Simulation summary

Zr4Co4Si7 [No. 139]
functional: DFT-r2SCAN
bare Drude plasma energy: 2.17 eV
lowest bare plasma energy over all polarisations: 1.69 eV
lowest bulk plasmon energy: 20.16 eV
fraction of incident sunlight absorbed by an opaque specimen: 48 %
luminous transmittance T_lum for a 10 nm thin film: 28 %
width of the energy range where the principal components of Re ε differ in sign: 0.00 eV

Ba2Cu2Ga [No. 71]
functional: DFT-r2SCAN
bare Drude plasma energy: 3.27 eV
lowest bare plasma energy over all polarisations: 2.51 eV
lowest bulk plasmon energy: 9.03 eV
−Re(ε)/Im(ε) at a wavelength of 633 nm: 0.27
fraction of incident sunlight absorbed by an opaque specimen: 44 %
luminous transmittance T_lum for a 10 nm thin film: 36 %

SrCu4Ag [No. 65]
functional: DFT-r2SCAN
bare Drude plasma energy: 5.96 eV
lowest bare plasma energy over all polarisations: 4.79 eV
lowest bulk plasmon energy: 7.14 eV
−Re(ε)/Im(ε) at a wavelength of 633 nm: 1.1
fraction of incident sunlight absorbed by an opaque specimen: 29 %
luminous transmittance T_lum for a 10 nm thin film: 42 %

ordered Ba0.5Sr0.5Pt4B [No. 191]
functional: DFT-r2SCAN
bare Drude plasma energy: 3.63 eV
lowest bare plasma energy over all polarisations: 2.79 eV
lowest bulk plasmon energy: 20.90 eV
−Re(ε)/Im(ε) at a wavelength of 633 nm: 0.05
fraction of incident sunlight absorbed by an opaque specimen: 42 %
luminous transmittance T_lum for a 10 nm thin film: 23 %

PrCuIn [P-62m]
functional: DFT-r2SCAN
bare Drude plasma energy: 2.86 eV
lowest bare plasma energy over all polarisations: 2.30 eV
lowest bulk plasmon energy: 12.47 eV
fraction of incident sunlight absorbed by an opaque specimen: 44 %
luminous transmittance T_lum for a 10 nm thin film: 22 %
width of the energy range where the principal components of Re ε differ in sign: 0.00 eV

Mg8RhIn5 [I-4]
functional: DFT-r2SCAN
bare Drude plasma energy: 4.09 eV
lowest bulk plasmon energy: 11.14 eV
−Re(ε)/Im(ε) at a wavelength of 633 nm: 1.2
fraction of incident sunlight absorbed by an opaque specimen: 19 %
luminous transmittance T_lum for a 10 nm thin film: 18 %
width of the energy range where the principal components of Re ε differ in sign: 0.00 eV

HfZrAu6 [C2/m]
functional: DFT-r2SCAN
bare Drude plasma energy: 5.26 eV
lowest bare plasma energy over all polarisations: 4.50 eV
lowest bulk plasmon energy: 11.90 eV
−Re(ε)/Im(ε) at a wavelength of 633 nm: 0.19
fraction of incident sunlight absorbed by an opaque specimen: 41 %
luminous transmittance T_lum for a 10 nm thin film: 36 %

Ca2AgGa6Sn [No. 115]
functional: DFT-r2SCAN
bare Drude plasma energy: 4.69 eV
lowest bare plasma energy over all polarisations: 1.98 eV
lowest bulk plasmon energy: 13.04 eV
fraction of incident sunlight absorbed by an opaque specimen: 38 %
luminous transmittance T_lum for a 10 nm thin film: 16 %
width of the energy range where the principal components of Re ε differ in sign: 0.39 eV

Ba2NiPt6Si [No. 166]
functional: DFT-r2SCAN
bare Drude plasma energy: 2.61 eV
lowest bare plasma energy over all polarisations: 1.13 eV
lowest bulk plasmon energy: 21.43 eV
−Re(ε)/Im(ε) at a wavelength of 633 nm: 0.05
fraction of incident sunlight absorbed by an opaque specimen: 45 %
luminous transmittance T_lum for a 10 nm thin film: 24 %

TbNi2P2 [No. 139]
functional: DFT-r2SCAN
bare Drude plasma energy: 4.35 eV
lowest bare plasma energy over all polarisations: 4.12 eV
lowest bulk plasmon energy: 18.65 eV
fraction of incident sunlight absorbed by an opaque specimen: 48 %
luminous transmittance T_lum for a 10 nm thin film: 33 %
width of the energy range where the principal components of Re ε differ in sign: 0.00 eV

Ir3PdGe4 [No. 6]
functional: DFT-r2SCAN
bare Drude plasma energy: 3.91 eV
lowest bare plasma energy over all polarisations: 2.18 eV
lowest bulk plasmon energy: 20.76 eV
fraction of incident sunlight absorbed by an opaque specimen: 52 %
luminous transmittance T_lum for a 10 nm thin film: 27 %
width of the energy range where the principal components of Re ε differ in sign: 0.01 eV

ZnGeAs2 [No. 160]
functional: DFT-r2SCAN
bare Drude plasma energy: 1.68 eV
lowest bare plasma energy over all polarisations: 1.36 eV
lowest bulk plasmon energy: 16.46 eV
fraction of incident sunlight absorbed by an opaque specimen: 66 %
luminous transmittance T_lum for a 10 nm thin film: 49 %
width of the energy range where the principal components of Re ε differ in sign: 0.00 eV